DFT results

Q: What does PET-OMat-S (machine-learned potential) give for trigonal Si₃P₄ (space group #159)?
A: The elastic constant C44 is 29.58 GPa, the Poisson's ratio (Hill average) is 0.267, the longitudinal speed of sound in a polycrystal is 6.772 km/s, the transverse speed of sound in a polycrystal is 3.820 km/s and the elastic Debye temperature is 461.4 K.

Q: What does MACE-MPA-0 (machine-learned potential) give for orthorhombic GeSiO₄ (space group #20) (+3% biaxial strain in (001), no Poisson relaxation)?
A: The energy relative to the unstrained cell is 5.155 meV/atom and the mean in-plane stress, positive in tension is 1.738 GPa.

Q: What does DFT (LDA) give for a sheet of Ga₆Te₃SeS₂ (remark: doubtful)?
A: The ionization energy is 5.59 eV.

Q: What does DFT-r2SCAN give for NaLaSn2O6 (space group Fm-3m) (at 5 GPa)?
A: The volume is 12.8 Å³/atom.

Task: estimate the DFT-HSE06 result for GeSi7 (space group Pmm2) (+4.5% shear strain between [100] and [010]).
Answer: theoretical band gap 0.80 eV

Q: What does DFT-r2SCAN give for rhombohedral NaCu₄Sb₂ (space group #166)?
A: The lattice constant a is 4.239 Å, the lattice constant c is 25.43 Å, the density is 6.552 g/cm³ and the mean distance to the nearest neighbour is 2.648 Å.
Experiment gives it a = 4.262, c = 25.413 Å (CaCu4P2 type).

Task: estimate the MACE-MPA-0 (machine-learned potential) result for monoclinic Ba₂Sn₂Se₃Te₃ (space group #8) (remark: doubtful: it relaxed to a cell whose proportions differ from the given one's by over 8%).
Answer: lowest optical phonon at the zone centre (negative if imaginary) -45.78 cm⁻¹

Q: What does HSE06@PBE give for a sheet of ZrS₂ (zirconium disulfide) (under an in-plane biaxial strain of +1.5%)?
A: The ionization energy is 7.45 eV.

Task: estimate the PBEsol+SOC result for a sheet of WMoS₂Se₂ (uniaxial strain of +3.2% parallel to the shortest primitive vector).
Answer: ionization energy 5.40 eV

Q: What does PET-OMat-S (machine-learned potential) give for trigonal Ga₂AlN₃ (space group #164)?
A: The bulk modulus is 213 GPa.

Task: estimate the DFT-PBE result for monoclinic Mg₄AuBi₂Sb₃ (space group #6) (uniaxial [100] strain of -1.2%) (remark: doubtful).
Answer: density of states within about 0.2 eV of the Fermi level 0.088 states/eV per atom

Q: What does DFT-PBEsol give for trigonal AuCu₂I₃ (space group #156)?
A: The volume is 28.1 Å³/atom.

Task: estimate the DFT-PBE result for orthorhombic VNbO₄ (space group #65).
Answer: lattice constant a 6.624 Å, lattice constant b 6.730 Å, lattice constant c 3.002 Å, density 5.157 g/cm³, mean distance to the nearest neighbour 2.000 Å and shortest distance from V to its first shell of neighbours 1.990 Å

Q: What does DFT-PBEsol give for hexagonal Ru₅Pt (space group #187)?
A: The volume is 13.6 Å³/atom.

Task: estimate the PET-MAD-S 1.6+D3(BJ) (machine-learned potential) result for rhombohedral GaScAl₂O₆ (space group #146) (under biaxial strain of -0.75% in the (0001) plane).
Answer: energy relative to the unstrained cell 1.699 meV/atom and mean in-plane stress, positive in tension -3.828 GPa

Task: estimate the PW91 result for monoclinic AgSe (space group #15) (remark: doubtful: it relaxed to a cell whose proportions differ from the given one's by over 8%).
Answer: density of states within about 0.4 eV of the Fermi level 0.396 states/eV per atom

Q: What does MACE-MPA-0 (machine-learned potential) give for orthorhombic WSnS₄ (space group #74) (-3% biaxial strain in (001), no Poisson relaxation)?
A: The energy relative to the unstrained cell is 14.86 meV/atom and the mean in-plane stress, positive in tension is -3.917 GPa.

Q: What does DFT (LDA) give for hexagonal MoReSe₄ (space group #187)?
A: The density of states within about 0.2 eV of the Fermi level is 0.627 states/eV per atom and the largest spin moment on one atom is 0.000 μB.

Q: What does PET-MAD-S 1.6 (machine-learned potential) give for RuNiAl2 (space group P4/mmm) (-2% biaxial strain in the (110) plane)?
A: The volume is 12.2 Å³/atom.

Task: estimate the HSE03 result for tetragonal Ba₂RuNbO₆ (space group #123) (uniaxial [110] strain of +1%).
Answer: largest spin moment on one atom 0.836 μB

Task: estimate the GFN1-xTB (tight binding) result for trigonal GeSi₄C (space group #156).
Answer: density of states within about 0.2 eV of the Fermi level 0.055 states/eV per atom, shear modulus (Hill average) 17.61 GPa, Young's modulus (Hill average) 49.45 GPa, elastic constant C11 99.84 GPa, elastic constant C12 90.88 GPa and elastic constant C13 49.81 GPa

Task: estimate the GW (G0W0@LDA) result for berndtite (tin disulfide) (space group #164).
Answer: theoretical band gap 2.13 eV
Measurements on it find a band gap of 2.2 eV (n-type).

Q: What does GW (G0W0@PBE) give for tetragonal TlGaSe₂ (thallium gallium diselenide) (space group #140)?
A: The theoretical band gap is 0.81 eV.
As measured, TlGaSe2 (monoclinic, C2/c) has a band gap of 1.95 eV (indirect).

Task: estimate the GW (G0W0@PBE) result for cubic perovskite cesium lead bromide (+5.4% [110]/[001] shear strain).
Answer: theoretical band gap 2.41 eV

Task: estimate the DFT-r2SCAN result for tetragonal LuAlO₃ (LuAP) (space group #140).
Answer: theoretical band gap 4.57 eV

Q: What does PET-MAD-S 1.6 (machine-learned potential) give for Al2PAs (space group P-4m2)?
A: The volume is 21.7 Å³/atom.

Q: What does DFT-PBE give for hexagonal Zr₂NiAs₂ (space group #194)?
A: The net magnetic moment is 0.00 μB/atom.

Q: What does PET-OMat-S (machine-learned potential) give for BeBi3PS4 (space group P-43m)?
A: The lowest optical phonon at the zone centre (negative if imaginary) is -153.4 cm⁻¹.

Q: What does r2SCAN+rVV10 give for a sheet of LaOBiS2 (+1% biaxial strain in its plane)?
A: The theoretical band gap is 1.16 eV.

Q: What does rVV10 give for cubic BaPtAs (remark: doubtful: it includes the strain energy of another functional's geometry)?
A: The formation energy is -0.98 eV/atom.

Task: estimate the MACE-MPA-0 (machine-learned potential) result for trigonal LiAgB₂C₂ (space group #164).
Answer: volume 9.1 Å³/atom

Task: estimate the DFT-r2SCAN result for rhombohedral Pb₂SSe (space group #166).
Answer: formation energy -0.68 eV/atom